{"compound": "EuIr4Si3", "space_group": "P4/mmm", "method": "GGA-PBE", "bulk modulus [GPa]": 170}